Calculated properties

Formula & Case & Functional & Remark & Electronic reaction energy [eV] & Reaction free energy with each gas at 1 bar (200 °C) [eV] & Reaction free energy with each gas at 1 bar (300 °C) [eV] & Reaction free energy with each gas at 1 bar (400 °C) [eV] \\
\hline
reaction IrCl(CO)3(g) + 1/2 H2(g) → Ir(s) + 3 CO(g) + HCl(g) & - & RPBE//rev-vdW-DF2 & this method missed its lab check, putting depositions too far uphill & 2.04 & 0.26 & -0.08 & -0.42 \\
reaction Ru(C2H5)Cp(CO)2(g) + 7 (CH3)2NNH2(g) → Ru(s) + 7 CH3NCH2(g) + 7 HCN(g) + 2 CO(g) + 12 H2(g) & - & RPBE//rev-vdW-DF2 & this method missed its lab check, putting depositions too far uphill & 11.58 & -5.79 & -8.67 & -11.58 \\
reaction MoO2Br2(g) + 4 BH3(g) → Mo(s) + 2 BH2Br(g) + 2 BH2OH(g) + H2(g) & - & optB88-vdW//rev-vdW-DF2 & this method missed its lab check, putting depositions too far uphill & -3.63 & -3.38 & -3.38 & -3.37 \\
reaction Ni(iPr-amd)2(g) + 2/3 Si3H8(g) → NiSi2(s) + 2 CH3CH(CH3)NC(CH3)NC(CH3)CH3(g) + 11/3 H2(g) & iPr-amd: N,N'-diisopropylacetamidinate & RPBE//rev-vdW-DF2 & this method missed its lab check, putting depositions too far uphill & -1.00 & -3.99 & -4.52 & -5.06 \\
reaction TiCl4(g) + 13 AlH(CH3)2(g) → Al3Ti(s) + 6 Al(CH3)3(g) + 4 Al(CH3)2Cl(g) + 13/2 H2(g) & - & r2SCAN+rVV10//rev-vdW-DF2 & this method missed its lab check, putting depositions too far uphill & -8.19 & -8.17 & -8.23 & -8.29 \\
the reaction Ru(CO)4(g) + 6 Al(CH3)3(g) → RuAl6(s) + 4 CO(g) + 18 CH3(g) & - & rev-vdW-DF2 & this method missed its lab check, putting depositions too far uphill & 31.98 & 20.95 & 19.00 & 17.07 \\
overall reaction IrF6(g) + (5/2) SiH3Cl(g) = IrSi(s) + (3/2) SiF4(g) + (5/2) H2(g) + (5/2) HCl(g) & - & RPBE//rev-vdW-DF2 & this method missed its lab check, putting depositions too far uphill & -12.54 & -14.17 & -14.49 & -14.81 \\
the reaction 7/2 [AlH(CH3)2]2(g) + TiF4(g) → TiAl2(s) + 4 Al(CH3)2F(g) + AlH2(CH3)(g) + 5 CH4(g) & - & rev-vdW-DF2 & this method missed its lab check, putting depositions too far uphill & -1.54 & -4.86 & -5.58 & -6.28 \\
reaction Rh(CH2CHCHCH2)Cp(g) + 18 N2O(g) → Rh(s) + 9 CO2(g) + 11/2 H2(g) + 18 N2(g) & - & r2SCAN+rVV10//rev-vdW-DF2 & this method missed its lab check, putting depositions too far uphill & -43.35 & -54.02 & -55.89 & -57.81 \\
reaction 6 Al(N(CH3)2)3(g) + 1/2 [ScCl3]2(g) → Al3Sc(s) + 3 AlCl(g) + 18 CH3NCH2(g) + 9 H2(g) & - & RPBE//rev-vdW-DF2 & this method missed its lab check, putting depositions too far uphill & 25.44 & 5.27 & 1.76 & -1.77 \\
the reaction 2 Ni(iPr-dad)2(g) + SiCl4(g) → Ni2Si(s) + 4 CH3CN(g) + 10 C2H4(g) + 4 HCN(g) + 2 H2(g) + 4 HCl(g) & iPr-dad: 1,4-diisopropyl-1,4-diazabutadiene & RPBE//rev-vdW-DF2 & this method missed its lab check, putting depositions too far uphill & 13.21 & -5.45 & -8.85 & -12.23 \\
2 RuCl4 (g) + 14 SiH2I2 (g) → Ru2Si3 (s) + 7 SiI4 (g) + 4 SiCl2 (g) + 14 H2 (g) & - & rev-vdW-DF2 & this method missed its lab check, putting depositions too far uphill & -8.20 & -12.52 & -13.30 & -14.10 \\
overall reaction Co(CO)4(g) + (2/3) Si3H8(g) = CoSi2(s) + 4 CO(g) + (8/3) H2(g) & - & RPBE//rev-vdW-DF2 & this method missed its lab check, putting depositions too far uphill & 0.81 & -2.22 & -2.78 & -3.35 \\
reaction 13 Al(C2H5)3(g) + 3 TiF4(g) → Ti3Al(s) + 12 Al(C2H5)2F(g) + 15/2 C2H4(g) + 15/2 C2H6(g) & - & optB88-vdW//rev-vdW-DF2 & this method missed its lab check, putting depositions too far uphill & 0.10 & -7.36 & -8.86 & -10.31 \\
reaction Ti(N(CH3)2)3Cp(g) + Si2Cl6(g) + 4 H2(g) → TiSi2(s) + 3 CH3NCH2(g) + 5/2 C2H4(g) + 6 HCl(g) & - & RPBE//rev-vdW-DF2 & this method missed its lab check, putting depositions too far uphill & 6.64 & 2.07 & 1.17 & 0.28 \\
reaction 2 RuAl(s) + Al(C2H5)3(g) → Ru2Al3(s) + 9/4 C(s) + 15/4 CH4(g) & - & RPBE//rev-vdW-DF2 & this method missed its lab check, putting depositions too far uphill & -2.92 & -4.37 & -4.64 & -4.90 \\